DFT results

With r2SCAN, we obtain for GeSc₂Se (R3̄m, rhombohedral) a magnetic moment of 0.0 μB/atom.